{"formula": "La₂RhAl₄Si₂", "sg": "I4/mmm", "xc": "r2SCAN", "remark": "the magnetic order is undecided", "net moment [μB per atom]": 0.1}
{"formula": "Mg₁₆Ge₇Si₈CN₃₂", "sg": "Cm", "xc": "r2SCANh", "net moment [μB per atom]": 0.0}
{"formula": "Cs₂CaTe₂", "sg": "Ibam", "xc": "r2SCAN", "net moment [μB per atom]": 0.0}
{"formula": "LiMgN", "sg": "Pnma", "xc": "r2SCAN", "net moment [μB per atom]": 0.0}
{"formula": "paraguanajuatite (Bi₂Se₃)", "xc": "rev-vdW-DF2", "net moment [μB per atom]": 0.0}
{"formula": "LaInTeO₆", "sg": "P3̄1c", "xc": "r2SCAN", "net moment [μB per atom]": 0.0}
{"formula": "Sr₂AgCd", "sg": "Amm2", "xc": "r2SCAN", "net moment [μB per atom]": 0.0}
{"formula": "Ba₈InCr₇F₄₀", "sg": "P1", "xc": "r2SCAN+U", "remark": "the magnetic order is undecided", "net moment [μB per atom]": 0.1}
{"formula": "Cu₃InO₆", "sg": "Cmmm", "xc": "r2SCAN", "net moment [μB per atom]": 0.0}
{"formula": "Sr₄Ga₃Ge", "sg": "Pmm2", "xc": "r2SCAN+rVV10", "net moment [μB per atom]": 0.0}
{"formula": "Sr(N₃)Cl", "sg": "P2₁/m", "xc": "r2SCAN", "net moment [μB per atom]": 0.0}
{"formula": "Fe2Co5Ni5", "sg": "P4/mmm", "xc": "r2SCAN", "net moment [μB per atom]": 1.6}
{"formula": "Nb₃SeS₃", "sg": "P2₁/m", "xc": "r2SCAN+rVV10", "net moment [μB per atom]": 0.0}
{"formula": "kappa-phase Zr₉Mo₄Fe", "xc": "r2SCAN", "remark": "the magnetic order is undecided", "net moment [μB per atom]": 0.1}
{"formula": "norsethite BaMg(CO₃)₂", "sg": "R3̄c", "xc": "HSE06", "net moment [μB per atom]": 0.0}
{"formula": "LuNbSi", "sg": "P4/nmm", "xc": "r2SCAN", "remark": "the magnetic order is undecided", "net moment [μB per atom]": 0.2}
{"formula": "Zr₃InC₂", "sg": "P6₃/mmc", "xc": "r2SCAN", "net moment [μB per atom]": 0.0}
{"formula": "Nb₇Si₈PO₃₂", "sg": "Fmm2", "xc": "r2SCAN", "remark": "the magnetic order is undecided", "net moment [μB per atom]": 0.0}
{"formula": "CuTaO₃", "sg": "C2/m", "xc": "HSE06", "net moment [μB per atom]": 0.0}
{"formula": "TiCoB3", "sg": "Cmcm", "xc": "r2SCAN", "net moment [μB per atom]": 0.0}
{"formula": "SnB₂O₃F₂", "sg": "P31m", "xc": "r2SCAN", "net moment [μB per atom]": 0.0}
{"formula": "Ba8CaNi7F32", "sg": "P1", "xc": "r2SCAN+U", "remark": "the magnetic order is undecided", "net moment [μB per atom]": 0.0}
{"formula": "CuTi₁₆Sn₃O₄₀", "sg": "P1", "xc": "r2SCAN", "net moment [μB per atom]": 0.0}
{"formula": "TlNi₈B₁₅O₃₂", "sg": "P1", "xc": "r2SCAN+U", "net moment [μB per atom]": 0.0}